Compound	System	Functional	Principal ¹⁴N hyperfine value (smallest in size) [MHz]	Principal ¹⁴N hyperfine value (middle in size) [MHz]	Principal ¹⁴N hyperfine value (largest in size) [MHz]	Core-polarization part of the isotropic ¹⁴N hyperfine coupling [MHz]
aluminum nitride	Mo_Al, charge +2, spin 1/2, about Cs symmetry, nucleus: N with 1 Mo at 1.91 Å and 3 Al at 1.94 to 1.97 Å, 1.91 Å from the atom with the most spin, mean of 2 alike	DFT-HSE06	4.18	-4.33	-4.80	-1.42